Computed values

Task: estimate the DFT (r2SCAN) result for the point defect Si_i× in Si6C [R3m, #160] (Si-rich limit, 42-atom supercell).
Answer: E_form 0.61 eV

Task: estimate the PET-OMat-S (machine-learned potential) result for the (100) surface of CrP [I41md] (6.0 Å film).
Answer: γ_surf 2.27 J/m²

Q: What does DFT-LDA give for CsYSnCl6(11-20) surface [P312, #149] (t_film = 3.6 Å) (remark: doubtful: it includes the strain energy of another functional's geometry)?
A: The γ_surf is 0.24 J/m².

Task: estimate the DFT (r2SCAN) result for the point defect Mg_Sc in NiAs-type ScTe (25% Mg-doped).
Answer: unit-cell edge length a 4.194 Å, lattice constant c 6.815 Å, average distance from the impurity site to the 6 nearest atoms 2.951 Å and ΔV_atom/V_atom 0.590 %

Task: estimate the hybrid DFT (HSE06) result for a film with its surfaces parallel to the (110) planes of Rb2TeO2F4 (~10 Å thick ({10-10} of the parent hexagonal lattice)).
Answer: E_vac − E_CBM 2.11 eV

Task: estimate the r2SCAN+D3(BJ) result for a sheet of Sc2S3 [P-3m1] (1 layer).
Answer: conduction-band effective mass 0.84 m₀

Task: estimate the DFT-LDA result for Ru8Al15Sb [C2, #5].
Answer: maximum local spin moment 0.000 μB

Task: estimate the HISS result for TaWCN(11-20) surface [P-6m2, #187] (t_film = 4.4 Å) (remark: doubtful: it includes the strain energy of another functional's geometry).
Answer: γ_surf 3.87 J/m²

Task: estimate the MACE-MPA-0 (machine-learned potential) result for the point defect B_i× in Ta2NbMoCo8 [P3m1, #156] (36-atom supercell, referenced to the pure elements).
Answer: E_form 0.58 eV

Task: estimate the DFT (r2SCAN) result for the point defect Pd_Au (next to 7 Ag, 3 Au and 2 Sn) in Au5Ag5Sn2 [C2/m, #12] (1/15 substitution).
Answer: unit-cell edge length a 12.79 Å, lattice constant b 4.151 Å, lattice constant c 9.310 Å, average distance from the impurity site to the 12 nearest atoms 2.919 Å and ΔV_atom/V_atom -0.557 %

Q: What does PBEsol+SOC give for Ni8CuAu [C2/m, #12]?
A: The net magnetization is 0.43 Bohr magnetons per atom.

Task: estimate the hybrid DFT (HSE06) result for a (110) film of Ta3Ag2 (about 7 Å thick, with Cu for the outermost Ag).
Answer: work function Φ 4.50 eV

Task: estimate the SOGGA result for the point defect Sc_Ir× in Sc3Ir2Cu [P4/mmm, #123] (24-atom supercell, referenced to the pure elements) (remark: doubtful: it includes the strain energy of another functional's geometry).
Answer: E_form 2.57 eV

Task: estimate the HSE06+D3(BJ) result for Cl substituting for Se (site 6 of 6) in TaW3Se6Te2 [P3m1] (1 in 18) (remark: doubtful).
Answer: density of states within about 0.4 eV of the Fermi energy 0.289 states/eV per atom

Task: estimate the MS1 result for the point defect Al_Zr× in Zr2PtPdAl2 [P-6m2, #187] (36 atoms per supercell).
Answer: density of states within about 0.4 eV of the Fermi energy 0.559 states/eV per atom

Task: estimate the DFT (r2SCAN) result for Co substituting for Pd in B19 TiPd [Pmma] (6.25% Co).
Answer: unit-cell edge length a 4.538 Å, lattice constant b 2.778 Å, lattice constant c 4.850 Å, average distance from the impurity site to the 12 nearest atoms 2.721 Å and ΔV_atom/V_atom -0.982 %